First-principles data

| compound | case | functional | remark | result |
|---|---|---|---|---|
| the gas-phase protolysis Rh(hfac)(CO)2 + H2O2 → Rh(OOH)(CO)2 + Hhfac | Hhfac: hexafluoroacetylacetone (enol), hfac: hexafluoroacetylacetonate | r2SCAN-D4//ωB97X-D3(BJ) | the same calculation in ωB97M-V missed its lab check on transition metals' reaction enthalpies | ΔH$_r$(T = 298 K) 86.7 kJ/mol |
| vapor-phase reaction of SiH(CH$_3$)$_3$ with SiH$_3$N(CH$_3$)$_2$ to form SiH(CH$_3$)$_2$(N(CH$_3$)$_2$) and SiH$_3$CH$_3$ | - | CCSD(T)//ωB97X-D3(BJ) | not checked against measurements | ΔH$_r$(T = 298 K) -6.3 kJ/mol |
| gas-phase reaction RhF$_6$ + HCl → RhClF$_5$ + HF | - | PW6B95-D3(BJ)//ωB97X-D3(BJ) | the same calculation in ωB97M-V missed its lab check on transition metals' reaction enthalpies | ΔH$_r$(T = 298 K) -46.8 kJ/mol |
| the gas-phase reaction CF2C(OH)CHC(CF3)OH → CF2CCHC(CF3)O + H2O | - | ωB97M-V//PBE0-D3(BJ) | not checked against measurements | ΔH$_r$(T = 298 K) 117.5 kJ/mol |
| gas-phase ligand exchange Ni(dmap)2 + Si2H6 → NiH(dmap) + CH3N(CH3)CH2CH(CH3)OSiH2SiH3 | dmap: 1-dimethylamino-2-propoxide | r2SCAN-D4//ωB97X-D3(BJ) | not checked against measurements | ΔH$_r$(T = 298 K) 98.9 kJ/mol |
| gas-phase abstraction pathway from MoO$_2$Cl$_2$ + GeH$_3$ to MoO$_2$Cl + GeH$_3$Cl | - | PW6B95-D3(BJ)//ωB97X-D3(BJ) | the same calculation in ωB97M-V missed its lab check on transition metals' reaction enthalpies | ΔH$_r$(T = 298 K) 0.7 kJ/mol |
| gas-phase reaction Hf(MeCp)2(CH3)2 + Si(O)(OSiH3)2 → Hf(OSi(OSiH3)2(cyclo[C(CH3)CHCHCHCH]))(MeCp)(CH3)2 | second reactant: a molecular model of a silanone, which is an Si=O; surface modeled: silica | r2SCAN-D4//ωB97X-D3(BJ) | not checked against measurements | ΔH$_r$(T = 298 K) -223.2 kJ/mol |
| the gas-phase protolysis B(CH3)2(OH) + H2O → B(CH3)(OH)2 + CH4 | - | ωB97M-V//ωB97X-D3(BJ) | - | ΔH$_r$(T = 298 K) -130.4 kJ/mol; reaction Gibbs energy Δ$_r$G at 100 °C and 1 bar -124.4 kJ/mol; reaction Gibbs energy Δ$_r$G at 200 °C and 1 bar -122.8 kJ/mol; reaction Gibbs energy Δ$_r$G at 300 °C and 1 bar -121.1 kJ/mol; reaction Gibbs energy Δ$_r$G at 400 °C and 1 bar -119.4 kJ/mol |
| the gas-phase abstraction Hf(CH3O)4 + OH → Hf(CH3O)3(HCHO) + H2O | - | r2SCAN-D4//ωB97X-D3(BJ) | the same calculation in ωB97M-V missed its lab check on transition metals' reaction enthalpies | ΔH$_r$(T = 298 K) -105.5 kJ/mol |
| gas-phase reaction SiH(CH$_3$)$_3$ + CH$_3$CH$_2$OH → Si(CH$_3$)$_3$(OCH$_2$CH$_3$) + H$_2$ | - | PW6B95-D3(BJ)//ωB97X-D3(BJ) | - | ΔH$_r$(T = 298 K) -96.3 kJ/mol |
| gas-phase reaction YCl$_3$ + N$_2$H$_4$ → Y(NH$_2$NH)Cl$_2$ + HCl | - | CCSD(T)//ωB97X-D3(BJ) | the same calculation in ωB97M-V missed its lab check on transition metals' reaction enthalpies | ΔH$_r$(T = 298 K) 38.9 kJ/mol |
| gas-phase reaction Ta(N(CH$_3$)$_2$)5 + CH$_3$ → Ta(CH$_3$NCH$_2$)(N(CH$_3$)$_2$)4 + CH$_4$ | - | PW6B95-D3(BJ)//ωB97X-D3(BJ) | the same calculation in ωB97M-V missed its lab check on transition metals' reaction enthalpies | ΔH$_r$(T = 298 K) -83.1 kJ/mol |
| gas-phase ligand exchange InCl3 + Si(CH3)3(N(CH3)2) → In(N(CH3)2)Cl2 + SiCl(CH3)3 | - | CCSD(T)//ωB97X-D3(BJ) | not checked against measurements | ΔH$_r$(T = 298 K) 25.0 kJ/mol |
| gas-phase formation of NbHBr$_4$ and SiBr(CH$_3$)$_3$ from NbBr$_5$ and SiH(CH$_3$)$_3$ via ligand exchange | - | CCSD(T)//ωB97X-D3(BJ) | not checked against measurements | ΔH$_r$(T = 298 K) -13.2 kJ/mol |
| gas-phase formation of TiH$_4$ and BH$_2$F from TiH$_3$F and BH$_3$ via ligand exchange | - | r2SCAN-D4//ωB97X-D3(BJ) | not checked against measurements | ΔH$_r$(T = 298 K) 104.4 kJ/mol |
| gas-phase reaction RuOF$_4$ + (CH$_3$)$_3$CNH$_2$ → RuO((CH$_3$)$_3$CNH)F$_3$ + HF | - | PW6B95-D3(BJ)//ωB97X-D3(BJ) | the same calculation in ωB97M-V missed its lab check on transition metals' reaction enthalpies | ΔH$_r$(T = 298 K) -109.7 kJ/mol |
| the gas-phase abstraction TiCpCl3 + SiCl3 → TiCpCl2 + SiCl4 | - | r2SCAN-D4//ωB97X-D3(BJ) | the same calculation in ωB97M-V missed its lab check on transition metals' reaction enthalpies | ΔH$_r$(T = 298 K) -71.5 kJ/mol |
| the gas-phase ligand exchange YCl3 + SiH3N(CH3)2 → Y(N(CH3)2)Cl2 + SiH3Cl | - | r2SCAN-D4//ωB97X-D3(BJ) | not checked against measurements | ΔH$_r$(T = 298 K) 63.3 kJ/mol |
| the gas-phase abstraction Rh(MeCp)(chd) + Br → Rh(cyclo[CH2CHCHCHCHCH])(MeCp) + HBr | chd: 1,3-cyclohexadiene | PW6B95-D3(BJ)//ωB97X-D3(BJ) | the same calculation in ωB97M-V missed its lab check on transition metals' reaction enthalpies | ΔH$_r$(T = 298 K) -28.2 kJ/mol |
| Ir(CH$_2$CHCH$_2$)(CO)$_3$ + CH$_3$CH$_2$I → Ir(CH$_2$CHCH$_2$)(C$_2$H$_5$)I(CO)$_3$ (gas phase, oxidative addition) | - | PW6B95-D3(BJ)//ωB97X-D3(BJ) | the same calculation in ωB97M-V missed its lab check on transition metals' reaction enthalpies | ΔH$_r$(T = 298 K) -38.4 kJ/mol |
| gas-phase abstraction from Ti(CH$_3$)Cl$_3$ by atomic oxygen to form Ti(CH$_2$)Cl$_3$ and OH | - | ωB97M-V//ωB97X-D3(BJ) | this method missed its lab check on transition metals' reaction enthalpies | ΔH$_r$(T = 298 K) -14.3 kJ/mol; reaction Gibbs energy Δ$_r$G at 100 °C and 1 bar -32.4 kJ/mol; reaction Gibbs energy Δ$_r$G at 200 °C and 1 bar -37.1 kJ/mol; reaction Gibbs energy Δ$_r$G at 300 °C and 1 bar -41.6 kJ/mol; reaction Gibbs energy Δ$_r$G at 400 °C and 1 bar -46.2 kJ/mol |
| protolysis of Rh(MeCp)(C6H8) with CH$_3$OH in the gas phase, yielding Rh(CH$_3$O)(C6H8) + MeCpH | MeCpH: 1-methylcyclopentadiene, chd: 1,3-cyclohexadiene | ωB97M-V//ωB97X-D3(BJ) | this method missed its lab check on transition metals' reaction enthalpies | ΔH$_r$(T = 298 K) 180.7 kJ/mol; reaction Gibbs energy Δ$_r$G at 100 °C and 1 bar 169.4 kJ/mol; reaction Gibbs energy Δ$_r$G at 200 °C and 1 bar 166.9 kJ/mol; reaction Gibbs energy Δ$_r$G at 300 °C and 1 bar 164.6 kJ/mol; reaction Gibbs energy Δ$_r$G at 400 °C and 1 bar 162.4 kJ/mol |
| gas-phase reaction Sn(NH$_2$)Cl + NH$_3$ → Sn(NH$_2$)$_2$ + HCl | - | PW6B95-D3(BJ)//ωB97X-D3(BJ) | - | ΔH$_r$(T = 298 K) 106.3 kJ/mol |
| gas-phase oxidative addition Ir(MeCp) + Cl2 → Ir(MeCp)Cl2 | - | CCSD(T)//ωB97X-D3(BJ) | the same calculation in ωB97M-V missed its lab check on transition metals' reaction enthalpies; strong spin-orbit coupling is left out | ΔH$_r$(T = 298 K) -607.1 kJ/mol |
| the gas-phase oxidative addition RhCp(CO) + PH3 → RhH(PH2)Cp(CO) | - | ωB97M-V//ωB97X-D3(BJ) | this method missed its lab check on transition metals' reaction enthalpies | ΔH$_r$(T = 298 K) -165.2 kJ/mol; reaction Gibbs energy Δ$_r$G at 100 °C and 1 bar -105.2 kJ/mol; reaction Gibbs energy Δ$_r$G at 200 °C and 1 bar -89.0 kJ/mol; reaction Gibbs energy Δ$_r$G at 300 °C and 1 bar -73.0 kJ/mol; reaction Gibbs energy Δ$_r$G at 400 °C and 1 bar -57.1 kJ/mol |
| gas-phase formation of Hf(CH$_3$)$_4$ and Al(CH$_3$)$_2$I from Hf(CH$_3$)$_3$I and Al(CH$_3$)$_3$ via ligand exchange | - | CCSD(T)//ωB97X-D3(BJ) | not checked against measurements | ΔH$_r$(T = 298 K) 41.7 kJ/mol |
| the gas-phase protolysis Pt(CH3)2(CO)2 + HCOOH → Pt(HCOO)(CH3)(CO)2 + CH4 | - | CCSD(T)//ωB97X-D3(BJ) | the same calculation in ωB97M-V missed its lab check on transition metals' reaction enthalpies | ΔH$_r$(T = 298 K) -59.9 kJ/mol |
| the gas-phase reaction MoO2Br2 + Si(OOH)(OSiH3)3 → MoO(OOSi(OSiH3)3)(OH)Br2 | second reactant: a molecular model of a hydroperoxide; surface modeled: silica | ωB97M-V//ωB97X-D3(BJ) | not checked against measurements; the new group bends back onto the metal, which a surface may not allow | ΔH$_r$(T = 298 K) -26.6 kJ/mol |
| gas-phase ligand exchange YCp3 + AlCl3 → YCp2Cl + AlCpCl2 | - | ωB97M-V//ωB97X-D3(BJ) | not checked against measurements | ΔH$_r$(T = 298 K) 6.4 kJ/mol; reaction Gibbs energy Δ$_r$G at 100 °C and 1 bar -15.2 kJ/mol; reaction Gibbs energy Δ$_r$G at 200 °C and 1 bar -20.4 kJ/mol; reaction Gibbs energy Δ$_r$G at 300 °C and 1 bar -25.4 kJ/mol; reaction Gibbs energy Δ$_r$G at 400 °C and 1 bar -30.4 kJ/mol |
| gas-phase abstraction by a Br atom from Ru(C4H6)(PhEt) giving Ru(cyclo[C(CHCH$_3$)CHCHCHCHCH])(CH$_2$CHCHCH$_2$) and HBr | PhEt: ethylbenzene | ωB97M-V//ωB97X-D3(BJ) | this method missed its lab check on transition metals' reaction enthalpies | ΔH$_r$(T = 298 K) 19.3 kJ/mol; reaction Gibbs energy Δ$_r$G at 100 °C and 1 bar 7.9 kJ/mol; reaction Gibbs energy Δ$_r$G at 200 °C and 1 bar 4.5 kJ/mol; reaction Gibbs energy Δ$_r$G at 300 °C and 1 bar 0.8 kJ/mol; reaction Gibbs energy Δ$_r$G at 400 °C and 1 bar -2.9 kJ/mol |
| gas-phase reaction SiHF$_3$ + H$_2$ → SiH$_2$F$_2$ + HF | - | ωB97M-V//ωB97X-D3(BJ) | - | ΔH$_r$(T = 298 K) 148.3 kJ/mol; reaction Gibbs energy Δ$_r$G at 100 °C and 1 bar 138.2 kJ/mol; reaction Gibbs energy Δ$_r$G at 200 °C and 1 bar 135.7 kJ/mol; reaction Gibbs energy Δ$_r$G at 300 °C and 1 bar 133.5 kJ/mol; reaction Gibbs energy Δ$_r$G at 400 °C and 1 bar 131.4 kJ/mol |
| gas-phase insertion pathway from WCl$_5$ + SiHCl to W(SiHCl$_2$)Cl$_4$ | - | PW6B95-D3(BJ)//ωB97X-D3(BJ) | the same calculation in ωB97M-V missed its lab check on transition metals' reaction enthalpies; strong spin-orbit coupling is left out; the bond is only partly broken in the product | ΔH$_r$(T = 298 K) -220.4 kJ/mol |